Computed values

| compound | symmetry | system | method | remark | result |
|---|---|---|---|---|---|
| MoNV2 | P4/nmm | - | DFT-HSE06 | - | elastic constant C44 66.88 GPa; Poisson's ratio (Hill average) 0.316; longitudinal speed of sound in a polycrystal 7.586 km/s; transverse speed of sound in a polycrystal 3.939 km/s; elastic Debye temperature 583.2 K |
| ordered Cs1.5Rb0.5KAs | P3m1 | - | PET-MAD-S 1.6 (machine-learned potential) | - | elastic constant C44 6.32 GPa; Poisson's ratio (Hill average) 0.294; longitudinal speed of sound in a polycrystal 2.412 km/s; transverse speed of sound in a polycrystal 1.304 km/s; elastic Debye temperature 123.2 K |
| ordered Cd0.4Hg0.2Zn0.4Te | R3m | R3m-type order, 30% pairs of dissimilar atoms | Stillinger-Weber (force field) | - | elastic constant C44 15.40 GPa; highest zone-centre vibration of the computed cell 266.3 cm⁻¹; energy relative to the R3m order with 20% unlike pairs -0.056 meV/atom; Poisson's ratio (Hill average) 0.324; longitudinal speed of sound in a polycrystal 3.396 km/s; transverse speed of sound in a polycrystal 1.734 km/s |
| Mn3STe2 | P3m1 | - | MACE-MPA-0 (machine-learned potential) | - | elastic constant C44 11.22 GPa; Poisson's ratio (Hill average) 0.329; longitudinal speed of sound in a polycrystal 3.589 km/s; transverse speed of sound in a polycrystal 1.813 km/s; elastic Debye temperature 195.7 K |
| MoN4TiV2 | P-6m2 | - | MACE-MPA-0 (machine-learned potential) | - | elastic constant C44 149.1 GPa; Poisson's ratio (Hill average) 0.300; longitudinal speed of sound in a polycrystal 9.353 km/s; transverse speed of sound in a polycrystal 5.001 km/s; elastic Debye temperature 786.8 K |
| PbIr2S6 | P-31m | - | SevenNet-l3i5 (machine-learned potential) | - | elastic constant C44 15.09 GPa; Poisson's ratio (Hill average) 0.407; longitudinal speed of sound in a polycrystal 3.183 km/s; transverse speed of sound in a polycrystal 1.263 km/s; elastic Debye temperature 152.9 K |
| Fe6PdPt | Fm-3m | - | DFT-PBEsol | - | elastic constant C44 87.96 GPa; largest spin moment on one atom 2.621 μB; magnetocrystalline anisotropy (positive for an easy axis) 0.000 meV/atom; magnetocrystalline anisotropy per volume (positive for an easy axis) 0.000 MJ/m³; orbital moment of the most magnetic element 0.072 μB; Poisson's ratio (Hill average) 0.383 |
| AuCrPPt4 | P4/mmm | same cell size and shape as CrPt4CoP | PET-OMat-S (machine-learned potential) | - | elastic constant C44 68.21 GPa; Poisson's ratio (Hill average) 0.387; longitudinal speed of sound in a polycrystal 5.027 km/s; transverse speed of sound in a polycrystal 2.162 km/s; elastic Debye temperature 297.3 K |
| AgCu2HfSe4 | I-42m | - | SevenNet-l3i5 (machine-learned potential) | - | elastic constant C44 17.27 GPa; Poisson's ratio (Hill average) 0.392; longitudinal speed of sound in a polycrystal 3.413 km/s; transverse speed of sound in a polycrystal 1.436 km/s; elastic Debye temperature 166.1 K |
| Ce6IrO12 | R-3 | - | SevenNet-l3i5 (machine-learned potential) | - | elastic constant C44 56.51 GPa; Poisson's ratio (Hill average) 0.336; longitudinal speed of sound in a polycrystal 5.468 km/s; transverse speed of sound in a polycrystal 2.719 km/s; elastic Debye temperature 370.1 K |
| LiTaIrAl | F-43m | - | optB86b-vdW | - | elastic constant C44 140.6 GPa; Poisson's ratio (Hill average) 0.268; longitudinal speed of sound in a polycrystal 5.234 km/s; transverse speed of sound in a polycrystal 2.947 km/s; elastic Debye temperature 400.6 K |
| stannite Cu2GeMnSe4 | - | - | PET-OMat-S (machine-learned potential) | - | elastic constant C44 30.03 GPa; Poisson's ratio (Hill average) 0.329; longitudinal speed of sound in a polycrystal 4.107 km/s; transverse speed of sound in a polycrystal 2.071 km/s; elastic Debye temperature 243.8 K |
| CMnN2 | P63/mmc | - | DFT-PBEsol | not the ground state | elastic constant C44 14.23 GPa; largest spin moment on one atom 4.218 μB; Poisson's ratio (Hill average) 0.334 |
| In4NP2As | P3m1 | - | MACE-MPA-0 (machine-learned potential) | - | elastic constant C44 19.57 GPa; Poisson's ratio (Hill average) 0.334; Vickers hardness (empirical estimate) 3.616 GPa; longitudinal speed of sound in a polycrystal 4.306 km/s; transverse speed of sound in a polycrystal 2.148 km/s; elastic Debye temperature 247.4 K |
| AuFe2Ru9 | P4/mmm | - | PET-OMat-S (machine-learned potential) | - | elastic constant C44 180.7 GPa; Poisson's ratio (Hill average) 0.247; longitudinal speed of sound in a polycrystal 5.985 km/s; transverse speed of sound in a polycrystal 3.469 km/s; elastic Debye temperature 480.0 K |
| CuNi4Pt3 | I4/mmm | - | EAM (force field) | - | elastic constant C44 89.76 GPa; Poisson's ratio (Hill average) 0.370; longitudinal speed of sound in a polycrystal 4.223 km/s; transverse speed of sound in a polycrystal 1.919 km/s; elastic Debye temperature 280.6 K |
| C4NbSiTi2 | P3m1 | - | MACE-MPA-0 (machine-learned potential) | - | elastic constant C44 45.59 GPa; Poisson's ratio (Hill average) 0.350; longitudinal speed of sound in a polycrystal 7.202 km/s; transverse speed of sound in a polycrystal 3.460 km/s; elastic Debye temperature 494.3 K |
| CoIn2Ir | P4/mmm | - | MACE-MPA-0 (machine-learned potential) | - | elastic constant C44 81.78 GPa; Poisson's ratio (Hill average) 0.344; longitudinal speed of sound in a polycrystal 4.166 km/s; transverse speed of sound in a polycrystal 2.033 km/s; elastic Debye temperature 268.8 K |
| CaCdHP | P63mc | - | MACE-MPA-0 (machine-learned potential) | - | elastic constant C44 35.50 GPa; Poisson's ratio (Hill average) 0.244; longitudinal speed of sound in a polycrystal 4.838 km/s; transverse speed of sound in a polycrystal 2.815 km/s; elastic Debye temperature 346.9 K |
| Fe5Pd | P-3m1 | - | EAM (force field) | - | elastic constant C44 37.34 GPa; Poisson's ratio (Hill average) 0.349; longitudinal speed of sound in a polycrystal 4.519 km/s; transverse speed of sound in a polycrystal 2.177 km/s; elastic Debye temperature 314.1 K |
| B3Ga4Sb7 | R3 | - | MACE-MPA-0 (machine-learned potential) | - | elastic constant C44 24.82 GPa; Poisson's ratio (Hill average) 0.306; Vickers hardness (empirical estimate) 4.236 GPa; longitudinal speed of sound in a polycrystal 4.199 km/s; transverse speed of sound in a polycrystal 2.221 km/s; elastic Debye temperature 255.3 K |
| GaIrRhSc3 | I4/mmm | - | PET-MAD-S 1.6 (machine-learned potential) | - | elastic constant C44 63.27 GPa; Poisson's ratio (Hill average) 0.334; longitudinal speed of sound in a polycrystal 4.699 km/s; transverse speed of sound in a polycrystal 2.348 km/s; elastic Debye temperature 303.4 K |
| C2Zr3 | P4/mbm | - | MACE-MPA-0 (machine-learned potential) | - | elastic constant C44 102.2 GPa; Poisson's ratio (Hill average) 0.283; longitudinal speed of sound in a polycrystal 6.122 km/s; transverse speed of sound in a polycrystal 3.366 km/s; elastic Debye temperature 467.9 K |
| BGa5InSb7 | R3m | - | PET-OMAD-S (machine-learned potential) | - | elastic constant C44 22.36 GPa; Poisson's ratio (Hill average) 0.286; Vickers hardness (empirical estimate) 3.830 GPa; longitudinal speed of sound in a polycrystal 3.860 km/s; transverse speed of sound in a polycrystal 2.112 km/s; elastic Debye temperature 231.8 K |
| AsNb6Sn2 | P-62m | - | PET-MAD-S 1.6 (machine-learned potential) | - | elastic constant C44 74.45 GPa; Poisson's ratio (Hill average) 0.322; longitudinal speed of sound in a polycrystal 5.060 km/s; transverse speed of sound in a polycrystal 2.595 km/s; elastic Debye temperature 325.9 K |
| Cd2PdY3 | P-3m1 | - | MACE-MPA-0 (machine-learned potential) | - | elastic constant C44 26.58 GPa; Poisson's ratio (Hill average) 0.308; longitudinal speed of sound in a polycrystal 3.894 km/s; transverse speed of sound in a polycrystal 2.050 km/s; elastic Debye temperature 233.9 K |
| TiCu2Al | P63/mmc | - | PET-OMat-S (machine-learned potential) | - | elastic constant C44 63.01 GPa; Poisson's ratio (Hill average) 0.272; longitudinal speed of sound in a polycrystal 6.106 km/s; transverse speed of sound in a polycrystal 3.417 km/s; elastic Debye temperature 468.5 K |
| Cd4MnSe4Te | I-4 | - | DFT-HSE06 | - | elastic constant C44 22.52 GPa; largest spin moment on one atom 4.567 μB; Poisson's ratio (Hill average) 0.351; longitudinal speed of sound in a polycrystal 3.598 km/s; transverse speed of sound in a polycrystal 1.726 km/s; elastic Debye temperature 187.0 K |
| In4Pd2Sc3 | P-6 | - | PET-OMAD-S (machine-learned potential) | - | elastic constant C44 59.72 GPa; Poisson's ratio (Hill average) 0.295; longitudinal speed of sound in a polycrystal 4.328 km/s; transverse speed of sound in a polycrystal 2.332 km/s; elastic Debye temperature 285.9 K |
| Co2Cu2MoZr3 | P4mm | - | SevenNet-l3i5 (machine-learned potential) | doubtful: it relaxed to a cell whose proportions differ from the given one's by over 8% | elastic constant C44 56.18 GPa; Poisson's ratio (Hill average) 0.380; longitudinal speed of sound in a polycrystal 4.665 km/s; transverse speed of sound in a polycrystal 2.055 km/s; elastic Debye temperature 274.4 K |
| ScAuAg | I4mm | - | MACE-MPA-0 (machine-learned potential) | - | elastic constant C44 55.12 GPa; Poisson's ratio (Hill average) 0.307 |
| BaSe3Sm2 | P-3m1 | - | PET-OMat-S (machine-learned potential) | - | elastic constant C44 46.91 GPa; Poisson's ratio (Hill average) 0.294; longitudinal speed of sound in a polycrystal 3.811 km/s; transverse speed of sound in a polycrystal 2.059 km/s; elastic Debye temperature 223.3 K |